[HSE12] CrPO5 in Cc: calculated widest DOS gap near the Fermi level EF = 3.667 eV, calculated gap between the highest occupied and lowest unoccupied levels = 3.667 eV, largest local spin magnetic moment μ_spin = 1.015 Bohr magnetons
[SevenNet-l3i5 (machine-learned potential)] BeBaPH in P3m1: volume per atom = 17.7 A^3/atom